HfNbVN3 (space group P312)
functional: PET-OMat-S (machine-learned potential)
Hill-averaged shear modulus G_H: 132.8 GPa
Hill-averaged Young's modulus: 342.1 GPa
c11: 387.4 GPa
c12: 175.4 GPa
c13: 191.8 GPa
c33: 562.9 GPa

Hg6S3Se2Te (space group #156)
functional: Stillinger-Weber (force field)
Hill-averaged shear modulus G_H: 18.97 GPa
Hill-averaged Young's modulus: 51.17 GPa
c11: 80.85 GPa
c12: 44.53 GPa
c13: 41.62 GPa
c33: 89.81 GPa

TaCu5 (space group #123)
functional: EAM (force field)
Hill-averaged shear modulus G_H: 39.68 GPa
Hill-averaged Young's modulus: 107.6 GPa
c11: 172.3 GPa
c12: 65.90 GPa
c13: 125.0 GPa
c33: 201.5 GPa

CaNiCuSi2 (space group #119)
functional: PET-OMat-S (machine-learned potential)
Hill-averaged shear modulus G_H: 53.18 GPa
Hill-averaged Young's modulus: 135.2 GPa
c11: 173.6 GPa
c12: 40.86 GPa
c13: 73.17 GPa
c33: 169.6 GPa

WVSiGe3 (space group #38)
functional: PET-OMAD-S (machine-learned potential)
Hill-averaged shear modulus G_H: 129.5 GPa
Hill-averaged Young's modulus: 310.5 GPa
Poisson's ratio from the Hill-averaged bulk and shear moduli: 0.199
polycrystalline longitudinal sound velocity: 6.063 km s⁻¹
v_t (polycrystal): 3.718 km s⁻¹
θ_D from the mean sound velocity: 504.5 K

lithium hexafluoroplumbate(IV) (Li2PbF6) (space group #162)
functional: PET-MAD-S 1.6 (machine-learned potential)
Hill-averaged shear modulus G_H: 36.56 GPa
Hill-averaged Young's modulus: 91.40 GPa
c11: 99.16 GPa
c12: 32.48 GPa
c13: 44.68 GPa
c33: 109.1 GPa

MnCo3Ni (space group #8)
functional: MACE-MPA-0 (machine-learned potential)
Hill-averaged shear modulus G_H: 89.96 GPa
Hill-averaged Young's modulus: 226.1 GPa
highest zone-center phonon frequency of the computed cell: 223.9 cm-1
excess enthalpy over a mechanical mixture of I4/m MnNi4 and I4/m MnCo4: 11.35 meV per atom
Poisson's ratio from the Hill-averaged bulk and shear moduli: 0.257
polycrystalline longitudinal sound velocity: 5.665 km s⁻¹

Ba4Ca4GaSn3 (space group #1)
functional: PET-OMAD-S (machine-learned potential)
Hill-averaged shear modulus G_H: 13.96 GPa
Hill-averaged Young's modulus: 34.40 GPa
highest zone-center phonon frequency of the computed cell: 167.9 cm-1
excess enthalpy over a mechanical mixture of C2/m BaCaGa and C2/m BaCaSn: 0.106 meV per atom
Poisson's ratio from the Hill-averaged bulk and shear moduli: 0.232
polycrystalline longitudinal sound velocity: 3.051 km s⁻¹

aluminium arsenide (AlAs) (space group #136)
functional: PET-OMAD-S (machine-learned potential)
Hill-averaged shear modulus G_H: 16.87 GPa
Hill-averaged Young's modulus: 46.38 GPa
energy difference ΔE with respect to the zincblende phase: 66.81 meV per atom
Poisson's ratio from the Hill-averaged bulk and shear moduli: 0.375
empirically estimated Vickers hardness: 2.547 GPa
observed: AlAs (F-43m): shear modulus 42.4 GPa, Young's modulus 116 GPa; AlAs (zincblende, F-43m): Poisson's ratio 0.3, hardness 505 kgf/mm²

powellite (calcium molybdenum oxide)
functional: r²SCAN
Hill-averaged shear modulus G_H: 41.18 GPa
Hill-averaged Young's modulus: 106.4 GPa
c11: 151.3 GPa
c12: 66.06 GPa
c13: 50.04 GPa
c33: 133.8 GPa
observed: shear modulus 39.84 GPa (293 K, Hill average from single-crystal elastic constants), Young's modulus 103 GPa, C11 144.7 GPa (single crystal), C12 66 GPa (tetragonal 4/m, single crystal), C13 48.43 GPa (single crystal), C33 126.5 GPa (single crystal)

Zr2Pt2GeSn (space group #160)
functional: SevenNet-0 (machine-learned potential)
Hill-averaged shear modulus G_H: 20.23 GPa
Hill-averaged Young's modulus: 57.55 GPa
c11: 151.6 GPa
c12: 110.9 GPa
c13: 107.7 GPa
c33: 155.0 GPa

Y3Ag2Al (space group #123)
functional: SevenNet-l3i5 (machine-learned potential)
Hill-averaged shear modulus G_H: 22.25 GPa
Hill-averaged Young's modulus: 60.19 GPa
c11: 82.89 GPa
c12: 56.65 GPa
c13: 61.67 GPa
c33: 87.42 GPa

TiAuAl (space group #216)
functional: LDA
Hill-averaged shear modulus G_H: 61.64 GPa
Hill-averaged Young's modulus: 161.3 GPa
c11: 199.2 GPa
c12: 110.6 GPa
c44: 76.90 GPa

Pd3HgO6 (space group #65)
functional: PET-OMat-S (machine-learned potential)
Hill-averaged shear modulus G_H: 58.09 GPa
Hill-averaged Young's modulus: 156.0 GPa
Poisson's ratio from the Hill-averaged bulk and shear moduli: 0.342
polycrystalline longitudinal sound velocity: 5.356 km s⁻¹
v_t (polycrystal): 2.622 km s⁻¹
θ_D from the mean sound velocity: 381.9 K

In2AlAs2Sb (space group #119)
functional: PET-MAD-S 1.6 (machine-learned potential)
Hill-averaged shear modulus G_H: 27.57 GPa
Hill-averaged Young's modulus: 71.13 GPa
c11: 97.65 GPa
c12: 28.34 GPa
c13: 43.71 GPa
c33: 80.80 GPa

Nb3TiC4 (space group Cmmm)
functional: MACE-MPA-0 (machine-learned potential)
Hill-averaged shear modulus G_H: 187.9 GPa
Hill-averaged Young's modulus: 469.6 GPa
Poisson's ratio from the Hill-averaged bulk and shear moduli: 0.250
polycrystalline longitudinal sound velocity: 8.968 km s⁻¹
v_t (polycrystal): 5.178 km s⁻¹
θ_D from the mean sound velocity: 767.3 K